DFT results

wurtzite-type GaN with calcium substituted on 16.7% and hafnium on 16.7% of the cation sites, stress-free, Ga32Ca8Hf8N48 SQS supercell, one configuration
functional: HSE
remark: not checked against measurements
static dielectric constant perpendicular to c at fixed strain: 10.65
εzz (static, z ∥ c) at constant strain: 13.61